Simulation summary

| compound | space group | method | formation energy [eV/atom] |
|---|---|---|---|
| monoclinic NaLaHfZrO6 | Cm | GGA-PBEsol | -3.3 |